First-principles data

compound & space group & system & functional & remark & result \\
\hline
K4PtNiH4 & P4/mmm, no. 123 & neutral K vacancy (5-fold site), 30-atom cell, from the pure elements & MACE-MPA-0 (machine-learned potential) & - & formation energy 0.63 eV \\
AlBiO3 & R-3, no. 148 & (11-20) facet, 5.0 Å film & DFT (PBEsol) & - & surface energy 0.79 J/m2 \\
Ni6GeSi & P4/mmm & - & DFT (LDA) & doubtful & density of states within about 0.4 eV of the Fermi level 0.514 states/eV per atom \\
MgZn2-type CaLi2 & - & - & vdW-DF-cx & - & density of states within about 0.4 eV of the Fermi level 0.707 states/eV per atom \\